Computed values

zinc-blende BP (space group F-43m), Ba on B's site; DFT-r2SCAN; no. of unpaired electrons for defect charge +1: 0.0; no. of unpaired electrons for defect charge 0: 1; no. of unpaired electrons for defect charge -1: 0.0; m_loc(Ba), q = 0, PAW-sphere projection: 0.01 μB
the sublimation 1/2 Zr2(C7H17N2O)2(OEt)6(s) → ZrC13H32N2O4(g) (C7H17N2O has SMILES CN(C)CC([O-])CN(C)C), molecular crystal, space group P-1, 2 formula units per primitive cell, hypothetical packing copied from the Ti analogue, an ordered model of a disordered crystal; r²SCAN+rVV10//rev-vdW-DF2 (remark: the same calculation in rev-vdW-DF2 missed its lab check on differences between like compounds); E_sub (no ZPE or thermal corrections): 184.7 kJ mol⁻¹; subl. enthalpy (298 K, ΔE_static − 2RT approximation): 179.8 kJ mol⁻¹
reaction Si2H6* → 2 SiH3* on Ru/Si-terminated CsCl-type RuSi(110) precovered with 2.1 tmm per nm², 0.97 nm² cell, tmm: trimethylenemethane; RPBE//rev-vdW-DF2 (remark: not checked against measurements; an adsorbate has partly split; it may split as it lands); energy of reaction with all species adsorbed separately: -0.56 eV
wet-chemical oxidation of silicon by an aqueous NH3/H2O2 mixture as modeled at the Si-Si bond of the Si(SiH3)2F-SiH3 cluster, 3 extra waters included explicitly, relative to the preassociated etchant at 1 M, multistep oxidation path; LC-ωPBE-D3(BJ)/SMD//B3LYP-D4 (remark: this method missed its lab check); ΔG‡ at 25 °C (maximum rise in G from the reactants or any prior minimum): 52.1 kJ mol⁻¹; log₁₀(k_TST/s⁻¹) per bond (25 °C, [preassociated etchant] = 1 M): 3.7
α-cristobalite SiO2(101) surface with 4.9 single silanol groups per nm², band of the antisymmetric N-C stretch of CH3 bonded to N (the higher in wavenumber of 2 such; one mode per cell) at the reacting site after the step O-H* + SiMe2(NMe2)2 → O-SiMe(NMe2)2* + CH4, 1.6 nm² supercell; rev-vdW-DF2 (remark: the product may have lower forms); average bond length for the stretching mode: 1.453 Å
TaN (tantalum nitride) (space group Fm-3m, no. 225), (110) cleavage, a cut that shares one atomic plane's atoms between the two sides, with N outermost on one side and Ta on the other, reconstructed in a cell of 3.11 × 8.79 Å; PBEsol on rescaled r²SCAN geometries (remark: not checked against measurements; may be of another magnetic state; in r2SCAN the structure is unstable, or nearly so, even before it's strained; may depend on the slab's thickness; the clean faces are a reconstruction, which may need heat to form; the slab may have begun to change phase, so it may depend on the thickness; the slab has begun to turn into another phase); relaxed cleavage energy (sum over both faces, most stable structure found in r2SCAN): 3.71 J m⁻²
amorphous indium gallium zinc oxide with an atomic ratio of In:Ga:Zn = 3:2:1, O atom (bonded to 2 In and 1 Ga at 1.93 to 2.18 Å), non-defective cell, melt-quench realization 3; HSE06 on r²SCAN geometries (remark: such values missed their lab check; a learned potential made the glass); ¹⁷O C_Q: -3.63 MHz
TiN (titanium nitride) (space group Fm-3m, no. 225), (113) surface, bulk-terminated steps on Ti-terminated (111) terraces, most stable edge termination in PBEsol at chemical potentials midway between the elemental limits, lowest-coordinated atom N (CN = 3), N excess of 1.3 per step period versus bulk plus terraces; r²SCAN+rVV10 on rescaled PBEsol geometries (remark: not checked against measurements); electron work function: 4.5 eV; vs lab value: TiN (Fm-3m): work function = 3.75 eV
Pd at the Mo(110)/TiN(111) coincidence interface with N-terminated TiN, 1 solute per 0.98 nm², 14:13 surface unit cell match, twist angle 0.8°, TiN strain 0.2% and -2.7%; RPBE (remark: not checked against measurements; an idealized interface, with no sites tried inside the TiN); impurity segregation energy from substitutional solution in bulk molybdenum, energetically most favourable site (negative if bound): -0.74 eV
Ta3N5 (tantalum(V) nitride) (space group Cmcm, no. 63), Se-on-N substitution, 8f site, 3-fold Ta coordination, ⟨d⟩ = 2.01 Å; r²SCAN with HSE06 band edges (remark: this method missed its lab check); trap level Et − Ev (3+/+): 0.98 eV; trap depth Ec − Et (3+/+): 1.29 eV
lanthanum- and cerium-doped Pca2_1 Hf0.5Zr0.5O2 with the two dopants on 6.25% and 3.12% of the cation sites respectively and 1.56% of the O sites vacant for charge compensation, unstressed, one Zr15Hf14La2CeO63 SQS, uniform polarization inversion, SA-type oxygen displacement across the cation planes, Pbcm structure on the path; DFT-r2SCAN (remark: the same calculation in r2SCAN+rVV10 missed its lab check; real films switch at far lower fields); ideal coercive field from the steepest point of the switching energy profile, forward: 16.3 MV/cm; homogeneous-switching coercive field from the path's steepest slope, backward: 16.2 MV/cm
the reaction N2H4* → 2 NH2* on Ru(0001) precovered with 5.9 C2H5 per nm², 1.02 nm² cell; harmonic transition-state theory on r²SCAN+rVV10//rev-vdW-DF2 (remark: the same calculation in rev-vdW-DF2 missed its lab check on clean surfaces' barriers; any barrier to entering the layer is left out); log10 of the reactive sticking probability at 300 °C, assuming no blocking by the layer: -2.1
supported Bi_5 cluster on hydroxylated α-Al2O3(0001) at a bridging-OH density of 15.3 nm⁻², prior to any reaction with the substrate; rev-vdW-DF2 (remark: the same calculation in r2SCAN+rVV10 missed its lab check; the flat form isn't level); heaped or upright minus flat-lying energy difference: -0.77 eV
interstitial F near the interface of SiO2 on Si(001) (model 2), 1.3 Å into the Si from interface 1, bonded to 2 Si at charge +1, bonded to 1 Si at charge -1; DFT-r2SCAN (remark: one site in one model; a metastable level in HSE06; includes a wider rearrangement of the stack; its rebonding leaves an atom further out short of a bond; the defect moves or rebonds away from this site; its depth differs with its charge; the same calculation in HSE06 missed its lab check); energy of the 0/-1 charge transition level above the valence-band maximum of silicon: 0.16 eV
InGaZnO4 (R3m) with H on 1% of the O sites (4.9×10²⁰ cm⁻³), crystal with Ga and Zn in separate layers, periodic array of neutral dopants, site beside 1 Ga and 3 Zn, at the undoped r2SCAN lattice; DFT-r2SCAN (remark: not checked against measurements); mean normal strain (εxx + εyy + εzz)/3 on freeing the cell: 0.058 %; (c − c₀)/c₀ expected on cell optimisation: 0.237 %; in-plane lattice strain (⊥ c) on relaxing the cell: -0.031 %; linear lattice strain per unit dopant concentration: 1.18 Å3; calculated change in Eg due only to the lattice strain from the dopants: -0.011 eV
adsorbed H atom on the Al-terminated Al3Ta(110) surface precovered with 3.6 N(CH3)2/nm², 1.4 nm² surface supercell; optB88-vdW//rev-vdW-DF2 (remark: the same calculation in rev-vdW-DF2 missed its lab check on clean surfaces); ΔEf (vs. H2(g)): -0.30 eV; shift in adsorption energy vs. the clean surface (positive if weaker): -0.35 eV
amorphous In-Ga-Zn oxide (In:Ga:Zn = 5:1:3), O atom (bonded to 4 In; 2.82 Å from the defect) at an O vacancy (charge +2; the missing O was bonded to 1 In and 3 Zn; nearest metals Zn at 2.2 Å, In at 2.2 Å, Zn at 2.3 Å, Zn at 2.3 Å and In at 2.8 Å); HSE06 on r²SCAN geometries (remark: such values missed their lab check; a learned potential made the glass; the sign means little, as η is near 1); ¹⁷O C_Q: -2.58 MHz
Si2N2O (space group Cmc21), Co on Si's site, charge 0, spin 5/2, about C1 symmetry, nucleus: Co with 1 O at 1.78 Å and 3 N at 1.81 to 1.84 Å, part of the defect and with the most spin; DFT-HSE06; atomic spin population (Voronoi partitioning): 3.184 electrons; s contribution to the site's PAW-sphere spin magnetisation: -0.006 electrons; l = 1 component of the spin population in the atom's PAW sphere: 0.108 electrons; d contribution to the site's PAW-sphere spin magnetisation: 3.041 electrons
shorted capacitor with a tetragonal BaTiO3 (001) ferroelectric layer (P4mm) on SrRuO3(001) with SrO termination and under Au(001), slab of 17 cation planes, TiO2-terminated, cubic perovskite SrRuO3 and fcc Au strained to fit the film, sharp single-domain model, P directed toward the bottom interface; LDA on r²SCAN+rVV10 geometries (remark: not checked against measurements; sensitive to the k-mesh; a band edge is near the Fermi level in r2SCAN+rVV10, so carriers may spill into the film); out-of-plane E-field in the film (negative if depolarizing): -0.2 MV/cm
amorphous InZnO_x (In/Zn = 1/5), O atom (neighbours Zn at 1.90 Å (which has 4 O), Zn at 1.92 Å (4 O), Zn at 2.00 Å (3 O), Zn at 2.00 Å (4 O); 2.61 Å from the defect) at an O vacancy (charge 0; the missing O was bonded to 4 Zn; nearest metals Zn at 1.6 Å, Zn at 1.7 Å, Zn at 1.8 Å, Zn at 2.5 Å and In at 3.0 Å); LAK on r²SCAN geometries (remark: such values missed their lab check; a learned potential made the glass; it may ionize in a larger cell); ¹⁷O C_Q: -1.28 MHz; electric field gradient asymmetry parameter: 0.78
MgZnSe2 (space group P-4m2), Cd on Zn's site, an ordered alloy; r²SCAN+rVV10; net atomic charge of Cd from Bader analysis, defect charge state 0: 0.81 e
GaAs (gallium arsenide), Si-on-As substitution neighboring a vacant As site, charge +1, spin 1/2, about Cs symmetry, nucleus: Ga with 3 As at 2.40 Å, 4.34 Å from the atom with the most spin, mean of 2 alike; DFT-HSE06 (remark: this charge is never the stable one; the isotropic part lacks core polarization); principal value of A(⁶⁹Ga) closest to zero: 6.22 MHz; gallium-69 hyperfine parameter along the principal axis of second-strongest coupling: 6.37 MHz; ⁶⁹Ga A-tensor eigenvalue of largest magnitude: 42.6 MHz
cleavage of the Si–C bond in Si(OH)F2-CH2SiH3 (model cluster for SiC or SiCO) by aqueous NH2O⁻, explicit solvation by 3 further H2O, 1 mol dm⁻³ etchant, by an associative mechanism; PBE0-D3(BJ)/SMD//B3LYP-D4 (remark: this method missed its lab check); ΔG(separated reactants → reactant complex) at 25 °C: -37.1 kJ mol⁻¹; Gibbs energy of the first transition state relative to the separated reactants (2 Si-O bonds form and H transfer, 25 °C): 70.4 kJ/mol; relative Gibbs energy of the intermediate adduct (25 °C, separated reactants taken as zero): 19.5 kJ mol⁻¹; Gibbs energy at 25 °C of the second transition state, where the Si–C bond is cleaved and hydrogen is transferred, referenced to infinitely separated reactants: 76.8 kJ mol⁻¹; Gibbs free energy of the product complex relative to the separated reactants at 25 °C: -108.0 kJ mol⁻¹
β-Si3N4(0001) with NH2 and NH coverages of 6.0 and 6.0 nm⁻², band of the rock of NH2 bonded to two Si (one mode per cell) at the reacting site after the step N-MoF5* + NH3 → N-MoF4(NH2)* + HF (earlier: MoF6 binds at N-H and loses F as HF; one surface proton had also moved), 1.5 nm² supercell; r²SCAN+rVV10 (remark: not checked against measurements; the product may have lower forms; less sure, as it couples to atoms that were held); IR intensity per cell with the field normal to the surface: 11 km/mol
aqueous species Ti(C6H6O7)(OH)(H2O)2⁺, distorted octahedral, singlet, ligand bound by 1 alcohol O and 2 carboxyl O, protonated at carboxyl O ×2; ligand, in any protonation state: citrate; ωB97M-V/SMD//B3LYP-D4 with no outer waters; ε_HOMO: -10.434 eV; lowest unoccupied molecular orbital (LUMO) energy (state may be diffuse): -0.360 eV; continuum solvation free energy ΔG_solv: -407.3 kJ mol⁻¹; dipole moment about the center of mass: 21.07 D
HfO2 (space group Pca21), F on O's site next to Ti on Hf's site, charge -1, spin 1, on the O site with 3 Hf at a mean 2.10 Å, about C1 symmetry, nucleus: Hf with 7 O at 2.06 to 2.29 Å, 3.48 Å from the atom with the most spin; r²SCAN on HSE06 geometries (remark: hardly checked against measurements for such a metal; the electron may be partly the host's own; the isotropic part lacks core polarization); isotropic hyperfine coupling constant of ¹⁷⁷Hf: 2.33 MHz; ¹⁷⁷Hf anisotropic hyperfine parameter b (A∥ = a + 2b): 0.12 MHz
single Co adatom on a single pseudomorphic layer of Rh on Cu(111); transition-state theory on PBEsol (remark: not checked against measurements; the added element's arrangement is assumed); per-path rate constant for hopping in the lowest-barrier direction at 25 °C: 4.4e+09 s⁻¹; per-path rate constant for hopping in the lowest-barrier direction at 100 °C: 1.7e+10 s⁻¹; per-path rate constant for hopping in the lowest-barrier direction at 250 °C: 8e+10 s⁻¹
amorphous InZnO_x (In/Zn = 5/1), In atom (neighbours O at 2.13, 2.15, 2.15 and 2.19 Å; H at 2.01 Å; nearest metal Zn at 3.01 Å; 1.67 Å from the defect) at an O vacancy holding one H (charge -1; as H on metal; the missing O was bonded to 3 In; nearest metals In at 1.7 Å, In at 2.0 Å, In at 2.3 Å, In at 2.9 Å and Zn at 3.4 Å); r²SCAN ΔSCF (remark: not checked against measurements; a learned potential made the glass; the structure isn't a minimum in HSE06; it may ionize in a larger cell; metals trap two of the electrons, and in HSE06 such forms are almost never as stable as charge +1; without the cell's charged background, about 0.2 eV higher per unit of positive charge); ΔEB(In 3d) with respect to the pristine-film In average: 0.41 eV
thermal ALD of NiAl on Al/Ni-terminated NiAl(110) from Ni(dmap)2, then AlH(CH3)2, doses: 10 Pa for 2 s then 100 Pa for 10 s, with 5 s purges, dmap: 1-dimethylamino-2-propoxide; a mean-field microkinetic model on r²SCAN+rVV10//rev-vdW-DF2 (worse than guessing on published processes) (remark: this model missed its lab check; growth from the precursor alone may be false; the model has no sink for the precursor's carbon, so any that stays limits growth; saturation is unsure, as dense layers rebuild the surface; the cycles deposit an excess of the co-reactant's metal, with solid C favoured; the co-reactant alone keeps depositing its own metal; the precursor alone deposits more if its residues can form a compound); net number of Al atoms deposited per unit area per cycle at 400 °C: 36 atoms/nm²; net number of Ni atoms deposited per unit area per cycle at 400 °C: 0.00 atoms/nm²
BiSbTe3 (space group P2/m, no. 10), Ru-on-Sb substitution, chemically ordered alloy, elemental reservoirs (Δμi = 0 for all species); rev-vdW-DF2 with HSE06 band edges (remark: an unsure finite-size correction; not checked against measurements); formation energy (EF = Eg/2): 0.97 eV; lowest-formation-energy charge state at midgap: -1 e
Cu segregated to the coincidence interface between W(001) and TiN(001), 1 solute per 0.80 nm², 8:9 surface unit cell match, twist angle 45°, TiN strain -0.2% and -0.2%; DFT-r2SCAN (remark: not checked against measurements; an idealized interface, with no sites tried inside the TiN); impurity segregation energy from substitutional solution in bulk tungsten, energetically most favourable site (negative if bound): -2.46 eV
gaseous MnCp(C2Me2)(CO), name: (2-butyne)(carbonyl)(cyclopentadienyl)manganese; binary-encounter-Bethe (BEB) theory on Hartree-Fock orbitals with an ωB97M-V threshold (remark: not checked against measurements; a ground state's spin is unsure); σ_max (total electron-impact ionization): 25.7 Å²; electron energy at the ionization cross section maximum: 80 eV